Computed values

LaYPd4In2 in P-6m2, no. 187 by r²SCAN => worst-axis ρ0λ 23.3 ×10⁻¹⁶ Ω m²
K2Ni(H2P2O7)2·2H2O in P-1, no. 2 by r2SCAN+U => magnetization M 0.06 Bohr magnetons per atom
La3Sb2Te in Immm, no. 71 by r2SCAN+rVV10 => interband part of Im ε(ω) at a photon energy of 0.5 eV 0.49, interband part of Im ε(ω) at a photon energy of 0.75 eV 0.15, interband part of Im ε(ω) at a photon energy of 1 eV 0.10, interband part of Im ε(ω) at a photon energy of 1.25 eV 0.11, interband part of Im ε(ω) at a photon energy of 1.5 eV 2.3, interband part of Im ε(ω) at a photon energy of 2 eV 7.4
Nd2Zn5Pb in Cmcm, no. 63 by r²SCAN (remark: metallic, and in good metals electrons carry most of the heat) => Pugh's ductility index (B/G) 1.55, longitudinal sound velocity 4.11 km/s, transverse speed of sound 2.42 km/s, Debye-averaged speed of sound 2.68 km/s, θD 290 K, theoretical minimum κL 0.66 W m⁻¹ K⁻¹